When HfMgY2 in No. 123 is calculated with DFT (r2SCAN), the wavelength of the dip in R(λ) is 690 nm and the R at the reflectance dip is 54 %.
When Au5Sr6 in No. 71 is calculated with DFT (r2SCAN), the wavelength of the dip in R(λ) is 440 nm and the R at the reflectance dip is 22 %.